* trigonal HfCu2S3 [P31c, no. 159], element: Cu, temperature: 600, vacancies: 0: PET-MAD corrected by r2SCAN, by classical dynamics log tracer diffusion coefficient of Cu (or its upper limit) at 600 K in the perfect crystal -7.62 log₁₀ of cm²/s, log10 of Cu's ionic conductivity (or its upper limit) at 600 K in the perfect crystal, in dynamics under a potential corrected by DFT -3.25 S/cm
* trigonal Zr2AcN3 [P-3m1, no. 164]: r2SCAN meta-GGA bulk modulus 188 GPa